Formula, Case, Method, Ga–C distance (bond broken in the reaction) [Å], Ga–C Mayer BO (bond cleaved in the reaction), H–Cl distance (bond broken in the reaction) [Å], H–Cl Mayer BO (bond cleaved in the reaction), d(Ga–Cl) for the bond formed by the reaction [Å], Mayer bond order for the gallium–chlorine bond established in the course of the reaction
pre-reaction complex of the gas-phase protolysis Ga(C₂H₅)₂Cl + HCl → Ga(C₂H₅)Cl₂ + C₂H₆, S = 0, ωB97X-D3(BJ), 1.96, 1.04, 1.29, 0.92, 2.79, 0.22